First-principles data

[rVV10] InAlTeS2 (space group Cm): cell volume per atom = 26.6 Å³/atom
[SOGGA] Mg2Sc3Hf (space group P4/mmm): cell volume per atom = 22.7 Å³/atom